Calculations on NaSr7Ti8N16 in #99 with r²SCAN yield a formation energy from the elements of -1.52 eV per atom.
Calculations on Ba3Ti2O5Br2 in #139 with r²SCAN+rVV10 yield a theoretical density of 5.71 g cm⁻³, an energy above the convex hull of competing phases of 73 meV atom⁻¹, an E_coh per atom of 5.83 eV per atom and a total density of states (TDOS) at E_F of 0.16 per eV per atom.
With PET-MAD, by classical dynamics at 300 K, we obtain for MnP-type NiGe (temperature: 1100) a linear CTE at 300 K (MD, universal potential) of 14.1 ×10⁻⁶ K⁻¹.
With r²SCAN, we obtain for Ba2Sr4Al3Sb3O18 in #139 a theoretical density of 6.25 g cm⁻³, an energy above the convex hull of competing phases of 15 meV atom⁻¹ and an E_coh per atom of 5.45 eV per atom.
Calculations on GdAl23TiSi5O48 in Pm with r²SCAN yield a modulus of rigidity (G) of 109 GPa and a modulus of elasticity of 275 GPa.
With an optimally tuned hybrid (PBE-based), we obtain for Rb2HgCd2Te4 in #72 a tuned amount of Fock exchange in the short range of 31.3 % and a spatial spread of the Wannier orbital on which the hybrid functional is tuned of 3.64 Å².
Calculations on the (211) surface of Al4GeSb2Te in I-42m with r²SCAN+rVV10 yield a surface energy σ of 0.86 J/m².
Calculations on Ir3In3As4 in Im-3m with r²SCAN+rVV10 yield a bulk modulus of 144 GPa.
Calculations on Nb2HgZn5(112) surface in #123 with r²SCAN yield a CH4 adsorption energy ΔE_ads in the molecular state from r2SCAN of -0.40 eV.
With r²SCAN, against HSE06's band edges, we obtain for C on N's site in ThNF in Pnma a photon energy at the acceptor emission maximum of 2.25 eV and a classical capture barrier of 1.98 eV.
Calculations on Sc2ZrRe5(11-20) surface in #166 with r²SCAN yield a surface energy σ of 2.79 J/m².
With r²SCAN+rVV10, we obtain for a neutral Ag vacancy in Ag2SiSe3 in Cmc21 a net moment change per monovacancy (ΔM_vac) of 0.00 μB.